Simulation summary

HSE06 gives Ta5Pt in No. 65 a DOS near EF (about ±0.2 eV) of 0.611 states/eV per atom.